Calculated properties

Q: What does r2SCAN give for tetragonal Hf<sub>2</sub>YN<sub>3</sub> (space group I4/mmm, No. 139)?
A: The formation energy is -1.88 eV atom⁻¹.

Q: What does r2SCANh give for AcGaO3 (space group R-3c)?
A: The formation energy is -3.00 eV atom⁻¹.